DFT (r2SCAN) run on AsSSb3Se3Te2 (space group Cm, no. 8), Si on the Sb site (next to 2 S, 2 Se and 1 Te), 1-in-9 replacement (remark: doubtful: it includes the strain energy of another functional's geometry) finished: substitution energy = 1.06 eV
DFT (PBE) run on CNbTa (space group P3m1, no. 156), P on the C site, 1-in-9 replacement (remark: doubtful: it includes the strain energy of another functional's geometry) finished: substitution energy = 1.50 eV
PET-OMat-S (machine-learned potential) run on Mg2CdZn3O6 (space group P3m1), In substituting for Cd, 1 in 4 finished: substitution energy = 0.22 eV
DFT (PBEsol) run on CdO4SiZn (space group I212121, no. 24), In on the Si site, 1-in-4 replacement finished: substitution energy = 6.86 eV
PBE+D3(BJ) run on Mo2S3Se (space group P-3m1, no. 164), Te on the Se site, 1-in-6 replacement finished: substitution energy = 0.81 eV
DFT (PBEsol) run on famatinite (Cu3S4Sb), Si on the Sb site, 1-in-4 replacement finished: substitution energy = -1.71 eV
MACE-MPA-0+D3(BJ) (machine-learned potential) run on β-N4Si3, O on the N site (site 2 of 2), 1-in-16 replacement finished: substitution energy = -1.86 eV
PET-MAD-S 1.6 (machine-learned potential) run on CaO6SrTi2 (space group I-42m, no. 121), Pb on the Sr site, 1-in-4 replacement finished: substitution energy = 4.71 eV
MACE-MPA-0+D3(BJ) (machine-learned potential) run on MoSSe3W (space group P3m1, no. 156), As on the Se site (site 3 of 3), 1-in-12 replacement finished: substitution energy = 1.19 eV
optB88-vdW run on MoS2Se2Ta (space group P3m1, no. 156), I on the S site (next to 3 Ta), 1-in-8 replacement finished: substitution energy = 0.69 eV
PET-OMAD-S (machine-learned potential) run on Hf2N3Nb (space group P-3m1, no. 164), W on the Nb site, 1-in-4 replacement finished: substitution energy = 2.52 eV
DFT (r2SCAN) run on zinc-blende GeSn, Al on the Sn site, 1-in-16 replacement (remark: doubtful: it includes the strain energy of another functional's geometry) finished: substitution energy = 0.01 eV
RPBE run on CHfMo (space group P3m1, no. 156), O on the C site, 1-in-9 replacement (remark: doubtful: it includes the strain energy of another functional's geometry) finished: substitution energy = -1.89 eV
DFT (r2SCAN) run on Pd5Ti3 (space group P4/mmm, no. 123), In on the Pd site (next to 5 Pd and 5 Ti), 1-in-20 replacement (remark: doubtful: it includes the strain energy of another functional's geometry) finished: substitution energy = 0.32 eV
DFT (PBEsol) run on C15 Cr2Nb, Mo on the Nb site, 1-in-8 replacement finished: substitution energy = 0.50 eV
SCAN run on CsCl-type YZn, Cu on the Zn site, 1-in-16 replacement (remark: doubtful: it includes the strain energy of another functional's geometry) finished: substitution energy = 0.29 eV
DFT (PBEsol) run on Ba2O6SnTi (space group Fm-3m, no. 225), Sc on the Sn site, 1-in-4 replacement finished: substitution energy = -3.13 eV
PET-OMat-S (machine-learned potential) run on Si3Sn (space group P-4m2, no. 115), As on the Si site (next to 2 Si and 2 Sn), 1-in-24 replacement finished: substitution energy = 0.04 eV
PBE+D3(BJ) run on MoSe4Ta (space group P-6m2, no. 187), Cl on the Se site (next to 3 Mo), 1-in-16 replacement finished: substitution energy = 0.29 eV
DFT (PBE) run on Mo3S2Te6W (space group P-6m2, no. 187), I on the S site, 1-in-6 replacement (remark: doubtful: it includes the strain energy of another functional's geometry) finished: substitution energy = 1.30 eV
DFT (PBEsol) run on AlBi2In (space group P-4m2, no. 115), Si on the Al site, 1-in-8 replacement finished: substitution energy = 0.74 eV
DFT (LDA) run on Al2GaInP4 (space group R3m, no. 160), Cd on the Al site (site 1 of 2), 1-in-8 replacement (remark: doubtful: it includes the strain energy of another functional's geometry) finished: substitution energy = 1.82 eV
r2SCAN+rVV10 run on OTi3 (space group P-31c, no. 163), N on the O site (site 1 of 2), 1-in-12 replacement finished: substitution energy = 1.75 eV
rev-vdW-DF2 run on Hf3S6Se4Ta2 (space group P3m1, no. 156), Bi on the Se site (site 4 of 4), 1-in-12 replacement (remark: doubtful: it includes the strain energy of another functional's geometry) finished: substitution energy = 2.71 eV
SCAN run on Ge3Si (space group P63mc, no. 186), B on the Ge site (next to 1 Ge and 3 Si), doped at 1 in 24, biaxially strained by -1.6% in the (0001) plane (remark: doubtful: it includes the strain energy of another functional's geometry) finished: substitution energy = 0.74 eV
vdW-DF-C09 run on Mg4SSe3 (space group Pm, no. 6), As on the S site, 1-in-4 replacement (remark: doubtful: it includes the strain energy of another functional's geometry) finished: substitution energy = 3.68 eV
DFT (PBE) run on InN2Sc (space group P-3m1, no. 164), Zn on the In site (site 2 of 2), 1-in-9 replacement finished: substitution energy = 0.97 eV
DFT (LDA) run on Al2PAs (space group R3m), Mg substituting for Al (next to 3 As and 1 P), under +0.5% of biaxial strain in the (0001) plane ({111} on the underlying cubic axes), 1 in 14 (remark: doubtful: it includes the strain energy of another functional's geometry) finished: substitution energy = 1.19 eV
DFT (r2SCAN) run on W2MoGe2Si4 (space group Fmm2), Ti substituting for W (next to 2 Ge and 8 Si), 1 in 6 finished: substitution energy = -0.45 eV
DFT (r2SCAN) run on ClKO3 phase II (space group R3m, no. 160), Ba on the K site, 1-in-7 replacement (remark: doubtful: it includes the strain energy of another functional's geometry) finished: substitution energy = 0.40 eV
DFT (PBE) run on cubic O3SrZr, vanadium on the Zr site, 1-in-8 replacement (remark: doubtful) finished: substitution energy = 3.39 eV
DFT (PBE) run on BiCuOSe (space group P4/nmm, no. 129), Cl on the Se site, 1-in-8 replacement finished: substitution energy = -0.07 eV